First-principles data

According to ωB97M-V//r2SCAN+rVV10, SiMe2(NMe2)2 adsorbed on α-cristobalite SiO2(101) with 2.4 OSiMe3 and 2.4 OH per nm² (coverage 0.61 per nm², intact) (remark: not checked against measurements; one of several forms of this termination) has an E_slab+ads − E_slab − E_ads,free of -0.77 eV.